Calculated properties

At the r2SCAN level, Cu2S (copper(I) sulfide) [No. 152] (non-spin-polarized) shows a heat of formation of -0.1 eV atom⁻¹. As measured, Cu2S (chalcocite, P21/c) has a formation enthalpy of -79.5 kJ/mol, or -0.275 eV/atom (298.15 K). According to r²SCAN+rVV10, V2O5·3H2O [No. 5] has a density of 2.28 g cm⁻³, an energy above the lowest-energy combination of other phases of 48 meV atom⁻¹ and a cohesive energy of the solid of 4.56 eV atom⁻¹. Measurements on V2O5(H2O)3 (navajoite) find a density of 2.56 g/cm³. According to r²SCAN+rVV10, Cs2ScZr5N8 [No. 164] has an elastic shear modulus of 87 GPa and a Young's modulus E of 219 GPa. At the r2SCAN level, Rb2Mg3Mo6O16 [No. 194] shows a magnetic moment per atom of 0.0 Bohr magnetons per atom.